cubic NbTaBa2O6 in Fm-3m, cubic
functional: r²SCAN+rVV10
modulus of rigidity: 100 GPa
modulus of elasticity in tension: 256 GPa

PdPtS2 in Pmmm, temperature: 300
functional: Boltzmann equation in r²SCAN
average κL at 300 K (BTE, r2SCAN): 51.01 W/m-K
worst-direction phonon thermal conductivity kph at 300 K (Boltzmann transport, r2SCAN): 41.53 W/m-K
max-to-min anisotropy ratio of the phonon thermal conductivity at 300 K from r²SCAN BTE calculations: 1.63
mean fractional phonon linewidth ⟨Γ/ω⟩ at T = 300 K from r²SCAN: 0.3 %
wave-like tunneling fraction of the lattice thermal conductivity at 300 K from the Boltzmann transport equation with r2SCAN: 0.10 %

Sr3W2O7 in I4/mmm
functional: DFT (r2SCAN)
magnetic moment: 0.0 μB/atom

orthorhombic ScSbO4 in Cmmm, orthorhombic, wavelength: 589
functional: HSE06 with independent particles
HSE06 absorption coefficient at 589 nm: 0 per μm
HSE06 high-frequency dielectric constant in the independent-particle approximation: 3.66
Abbe number νd calculated with HSE06 bands: 40.0

orthorhombic VSbO3 in Pnma, orthorhombic
functional: r²SCAN+U
volumetric mass density: 6.21 g/cc
energy relative to the most stable decomposition products: 174 meV atom⁻¹

rhombohedral Cu6Pt in R-3m, rhombohedral, (11-20) slab
functional: DFT (r2SCAN)
surface formation energy: 1.6 J m-2

tetragonal Y4BS3 in I4/mmm, tetragonal, (001) slab
functional: DFT (PBEsol)
surface formation energy: 0.9 J m-2

LiNiCr(PO4)2 in Pmma
functional: r²SCAN+U
modulus of rigidity: 80 GPa
modulus of elasticity in tension: 199 GPa

rhombohedral ordered AlTe0.5Se0.5 in R3m, rhombohedral, carriers: holes, per-atom: 0.1
functional: DFT (r2SCAN)
SC transition temperature (r2SCAN, hole-doped, 0.1 h⁺/atom): 1.7 K
anisotropic Tc at a doping of 0.1 holes per atom (r2SCAN): 2.2 K
electron-phonon coupling strength calculated with r2SCAN at a hole concentration of 0.1 per atom: 0.59
Allen–Dynes log-average phonon frequency (0.1 holes/atom, r2SCAN): 8.8 meV

tetragonal In2ZnP4 in I-42d, tetragonal
functional: r²SCAN+rVV10
cell volume per atom: 23 Å³/atom

hexagonal WInN2 in P-6m2, hexagonal
functional: DFT (PBEsol)
bulk modulus B0: 199 GPa

trigonal Si5C2N4 in P31m, trigonal, temperature: 300, grain: 20
functional: Boltzmann equation in PET-MAD, on a structure that the potential relaxed and DFT didn't
directionally averaged lattice contribution to the thermal conductivity at 300 K (MLFF + BTE): 182.77 W/m-K
lattice thermal conductivity along the most conductive direction at 300 K from the Boltzmann transport equation with a machine-learned potential: 195.52 W/m-K
lowest principal lattice thermal conductivity (LTC) at 300 K from a phonon BTE calculation with a machine learning potential (MLP): 176.39 W/m-K
κL anisotropy (max/min) at 300 K from the phonon BTE with an ML potential: 1.11
isotopically pure mean κL at 300 K (MLIP, BTE): 190.01 W/m-K
average fractional linewidth Γ/ω at T = 300 K from the phonon BTE with an ML potential: 0.19 %

rhombohedral Cr3VSi in R3m, rhombohedral, temperature: 300
functional: DFT (r2SCAN)
remark: without scattering by spins
lattice thermal conductivity along the most conductive direction at 300 K (BTE, r2SCAN): 61.06 W/m-K
κL (avg., isotopically pure, 300 K, r2SCAN-BTE): 68.66 W/m-K
r2SCAN-BTE κl ∥ a at 300 K: 61.06 W/m-K
lattice contribution to the thermal conductivity along b at 300 K (Boltzmann transport, r2SCAN meta-GGA): 61.06 W/m-K
lattice thermal conductivity κL in the c direction at 300 K from the phonon BTE with the r2SCAN functional: 56.20 W/m-K

monoclinic LaSrC4 in C2/m, monoclinic, (11-2) slab
functional: DFT (r2SCAN)
surface formation energy: 0.5 J m-2

monoclinic GaYLuSbO7 in C2/c, monoclinic
functional: DFT (r2SCAN)
cell volume per atom: 12 Å³/atom

monoclinic V3InO9 in P21/m, monoclinic, temperature: 300
functional: Boltzmann equation in the hybrid HSE06
average lattice thermal conductivity at 300 K from the Boltzmann transport equation (HSE06): 4.52 W/m-K
smallest principal value of the lattice thermal conductivity tensor at 300 K (HSE06): 2.99 W/m-K
HSE06 anisotropy ratio (max/min) of the lattice thermal conductivity at 300 K: 2.5
mean fractional phonon linewidth ⟨Γ/ω⟩ at T = 300 K from HSE06: 2.5 %
fractional contribution of the wave-like channel to κph at T = 300 K (BTE, HSE06 force constants): 12.42 %